InAl2GaAs2P2 (Pmm2) was studied in PET-OMat-S (machine-learned potential), where its volume equals 23.5 Å³/atom.
Within r²SCAN, arsenic replacing selenium (As_{Se}) (next to 1 Ta and 2 W) in a sheet of TaWS2Se2 (sublattice concentration 1/12) is found to have a lattice constant a of 3.331 Å, a lattice constant b of 5.776 Å, a height between the outermost atoms of 3.361 Å, a mean distance from the doped site to its 3 nearest neighbours of 2.585 Å and a change in area per atom of -0.323 %.
Within r²SCAN, a neutral aluminum antisite on the nickel site (Al_{Ni}) (site 2 of 4) in Ni-Al compound Ni7Al3 (C2/m) (30-atom simulation cell, Ni-rich chemical potentials) is found to have a formation energy of 1.45 eV.
Hg6Te5Se (Pm) was studied in r²SCAN, where its mean distance from Se to its 4 nearest neighbours equals 2.729 Å and its mean distance from Te to its 4 nearest neighbours equals 2.842 Å.
A (100) slab of Ba-Au compound Ba2Au (I4/mcm) (7.8 Å thin film) was studied in HSEsol, where its calculated band gap equals 0.00 eV.
Within r2SCAN+rVV10, a (100) slab of strontium palladium phosphide Sr2Pd4P3 (I-4m2) (8.4 Å thin film) is found to have a calculated band gap of 0.00 eV.
Within PET-OMat-S (machine-learned potential), the platinum zinc silicide Pt2ZnSi2 (C2/m) is found to have a volume of 16.4 Å³/atom.
Within vdW-DF-C09, the V-Mo-Pt compound V4MoPt5 (P4/mmm) (remark: doubtful: it includes the strain energy of another functional's geometry) is found to have a formation energy of -0.52 eV/atom.
A neutral N vacancy in Mo3Ni2N (P4132) (24-atom cell, from the pure elements) was studied in r2SCAN+SOC, where its formation energy equals 2.27 eV.
Within HSE12s, a (10-10) slab of Ni6Ge2Si (P-62m) (16.7 Å thin film) (remark: doubtful: it includes the strain energy of another functional's geometry) is found to have a surface energy of 1.97 J/m2.
Within r²SCAN, platinum replacing chromium (Pt_{Cr}) (6-fold site) in C14 Laves phase TiCr2 (sublattice concentration 1/24) is found to have a substitution energy of -1.75 eV.
Within r²SCAN, a (100) slab of calcium manganese nickel phosphide CaMnNiP2 (I-4m2) (5.7 Å thin film) is found to have a magnetic moment of 0.53 μB/atom.
Neutral interstitial magnesium (Mg_{i}) in Mg-Ga-Sn compound Mg14GaSn (Amm2) (vs. pure elements, 32 atoms/cell) was studied in DFT-LDA (remark: doubtful: it includes the strain energy of another functional's geometry), where its formation energy equals 1.14 eV.
Within r²SCAN, the neutral rubidium vacancy (V_{Rb}) (next to 1 Au and 5 Br) in rubidium gold bromide Rb4AuBr3 (Cmmm) (32-atom simulation cell) is found to have a mean outward shift of the defect site's first shell of neighbours of 0.145 Å and a largest shift of a host atom of 0.211 Å.
Within r²SCAN, a (10-10) slab of pentacopper silicide (P-62m) (11.4 Å thin film) is found to have a surface energy of 1.65 J/m2.
A (101) slab of Zr-Ni-Cu compound Zr4NiCu (P4/mcc) (6.0 Å thin film) was studied in GGA-PBEsol, where its surface energy equals 1.92 J/m2.
Within PET-OMAD-S (machine-learned potential), gallium replacing germanium (Ga_{Ge}) in Mg2Rh5B2Ge (P4/mbm) (sublattice concentration 1/4) is found to have a substitution energy of -0.21 eV.
Within HSE, a (010) slab of rubidium silver tantalum sulfide Rb2AgTaS4 (Fddd) (16.9 Å thin film) is found to have an ionization potential of 5.47 eV.
Within GGA-PBEsol, the Ir-Pd-Cu-Ga compound IrPdCuGa (F-43m) is found to have a bulk modulus of 220 GPa.
the Pd-Au compound Pd4Au7 (P-1) was studied in EAM (force field), where its lowest optical phonon at the zone centre (negative if imaginary) equals 50.42 cm⁻¹.
Within HSE, the yttrium tin nitride Y2SnN (R-3m) (remark: doubtful: it includes the strain energy of another functional's geometry) is found to have a formation energy of -1.28 eV/atom.
F substituting for O in Hf3O (P6322) (1 in 6) was studied in SevenNet-0 (machine-learned potential), where its substitution energy equals 1.57 eV.
Within GGA-PBEsol, a (001) slab of cesium vanadium selenide CsVSe2 (C2/c) (8.0 Å thin film) is found to have an electron affinity of 3.76 eV.
Within SevenNet-l3i5 (machine-learned potential), MoRh2Cu (I4/mmm) is found to have a bulk modulus of 203 GPa.
Within r²SCAN, the (010) surface of La3Zn2Sn2 (Immm) (9.0 Å film) is found to have a surface energy of 1.12 J/m2.
Within GGA-PBEsol, In substituting for Cd (next to 2 S and 2 Se) in Cd3ZnS3Se (Amm2) (1 in 12) is found to have a substitution energy of 0.73 eV.
Within r2SCAN+SOC, the (001) surface of SrCaInN (Cmcm) (4.9 Å film) is found to have a work function of 2.64 eV.
ordered In0.5Al0.5N (Cm) was studied in r²SCAN, where its lattice constant a equals 10.74 Å, its lattice constant b equals 6.634 Å and its lattice constant c equals 7.861 Å.
CuAg3Hg2Sn2S4Se4 (P1) was studied in r²SCAN, where its mean distance from Ag to its 4 nearest neighbours equals 2.592 Å.
Within PET-OMAD-S (machine-learned potential), a (10-10) slab of calcium copper silicide CaCu2Si (P63/mmc) (7.0 Å thin film) is found to have a surface energy of 1.42 J/m2.
Within r2SCAN+rVV10, manganese replacing tungsten (Mn_{W}) in barium tungsten oxide Ba2WO5 (Pnma) (sublattice concentration 1/4) is found to have a net spin moment of the cell of 1 μB and a largest spin moment on one atom of 1.114 μB.
A neutral antimony antisite on the indium site (Sb_{In}) (site 3 of 6) in In6Ga2As7Sb (Cm) (vs. pure elements, 48 atoms/cell) was studied in r²SCAN, where its formation energy equals 2.18 eV.